DFT results

crystal & case & theory & remark & result \\
\hline
wurtzite-structure Zn$_{0.67}$Mg$_{0.33}$O with 4.17% cation-site occupancy by indium and 2.08% charge-compensating metal-site vacancies & stress-free, one quasi-random Zn29Mg16In2O48 cell, lowest unconstrained path found for polarization reversal in 48 formula units & HSE06 on r2SCAN+rVV10 geometries & not checked against measurements & energy barrier for polarization reversal 39.2 meV per formula unit \\
hydroxylated α-phase Al$_2$O$_3$(0001) at 15.3 bridging OH per nm² & reaction O-H* + O-Mg(OH)* → (O)2Mg* + H2O (condensation; following O-H* + MgCp2 → O-Mg(C5H5)* + CpH and then O-Mg(C5H5)* + H2O → O-Mg(OH)* + CpH; the grafted Mg is bonded to one O and two OH of the surface), 1.37 nm² cell & HSE06-D3(BJ)//r2SCAN+rVV10 & - & calculated pre-reaction bandgap of the thin slab with surface states included 5.39 eV; vacuum-referenced highest occupied level of the unreacted slab -6.35 eV; pre-reaction slab LUMO (vs. vacuum) -0.95 eV; calculated transition-state bandgap of the thin slab with surface states included 5.39 eV; calculated thin-slab band gap with surface states for the product surface after any gaseous product has desorbed 5.33 eV; top of the slab's occupied states referenced to vacuum after the step once any gaseous product has left -6.10 eV \\
hydrogen interstitial (H_i) in a-In-Ga-Mg-O with In:Ga:Mg = 1:1:1 & 18 sampled sites that can trap electrons, Fermi level at the conduction band minimum & HSE06 & a learned potential made the glass; not checked against measurements & percentage of sites with q = +1 as the lowest-energy charge state 89 %; percentage of sites with q = -1 as the lowest-energy charge state 11 % \\
one F guest atom on free-standing monolayer 1H-WSe$_2$ with a top-and-bottom pair of V_Se (closest possible) & at the transition state for passing through & r2SCAN+rVV10 & bonds of the sheet break open & frozen-sheet ν̃_harm of the highest guest mode 524 cm^-1; 2nd highest harmonic wavenumber of the guest with the sheet frozen 244 cm^-1; 3rd largest harmonic wavenumber of the guest, substrate held fixed, imaginary frequencies negative -151 cm^-1 \\
clean Ir(111) single-crystal surface & ordered monolayer of the thiol C11H24OS (R-SH → RS* + ½ H2, R = 11-hydroxyundecyl), 5.24 molecules per nm², 1 per cell & r2SCAN+rVV10 on rev-vdW-DF2 geometries & not checked against measurements & work function of the surface without the monolayer 5.64 eV \\
a-In-Ga-O (cation ratio In:Ga = 1:5) & O atom (bonded to 1 In and 2 Ga; 2.88 Å from the defect) at an O vacancy (charge 0; the missing O was bonded to 1 In and 2 Ga; nearest metals Ga at 1.4 Å, In at 1.7 Å, Ga at 2.6 Å, Ga at 3.5 Å and Ga at 3.5 Å) & HSE06 on r2SCAN geometries & such values missed their lab check; a learned potential made the glass; includes a lasting rearrangement of the glass & ¹⁷O QCC (C_Q) 5.46 MHz \\
a-InGaZnO (In:Ga:Zn = 3:1:1) & O atom (bonded to 2 In and 1 Ga at 1.86 to 2.08 Å), defect-free, quenched sample 7 & r2SCAN with semicore states & such values missed their lab check; a learned potential made the glass & ¹⁷O QCC (C_Q) 6.23 MHz \\
uncovered (0001) face of ruthenium & band of the rock of CH3 bonded to N (the highest in wavenumber of 3 such; one mode per cell) at the reacting site after the step SiMe3* → SiMe2* + Me* (earlier: SiMe3(NMe2) dissociates at its bond to NMe2), 1.0 nm² cell & rev-vdW-DF2 & not checked against measurements; the product may have lower forms & IR intensity per cell with the field normal to the surface 2.3 km/mol \\